First-principles data

PBEsol run on Ag2HgSiS2Se2 in C2, Sb substituting for Se, 1 in 8 (remark: doubtful) finished: net spin moment of the cell = 0.327 μB, largest spin moment on one atom = 0.063 μB
AM05 run on HfFeZn4 in F-43m, #216, tantalum dopant on a hafnium site, 1/4 substitution (remark: doubtful: the moment doesn't fit the electron count, so bands are partly filled on this k-mesh) finished: net spin moment of the cell = 1.836 μB, largest spin moment on one atom = 1.269 μB
HSE06+D3(BJ) run on HfZrVS6 in R3, #146, neutral hafnium self-interstitial, supercell of 36 atoms finished: net spin moment of the cell = 8 μB, largest spin moment on one atom = 1.852 μB
AM05 run on CrAsSe in Pca21, #29, neutral arsenic self-interstitial, supercell of 24 atoms finished: net spin moment of the cell = 21 μB, largest spin moment on one atom = 2.919 μB